First-principles data

| Crystal | Symmetry | Functional | Result |
|---|---|---|---|
| Y2GaSi | Amm2 | DFT-r2SCAN | D_calc 5.02 g/cm^3; E_compound − E_competing phases -19 meV per atom; crystal binding energy relative to isolated atoms 4.80 eV atom⁻¹; density of states at the Fermi level 0.33 per eV per atom |
| Ni₃O₄ | C2/m | r²SCAN+U | D_calc 5.83 g/cm^3; E_compound − E_competing phases 56 meV per atom; density of states at the Fermi level 0.12 per eV per atom |
| GeHfPd | F4̄3m | DFT-r2SCAN | D_calc 10.46 g/cm^3; E_compound − E_competing phases 82 meV per atom; crystal binding energy relative to isolated atoms 5.56 eV atom⁻¹ |
| Mg₃Rb₂Te₄ | C222 | r²SCAN+rVV10 | D_calc 3.95 g/cm^3; crystal binding energy relative to isolated atoms 3.06 eV atom⁻¹ |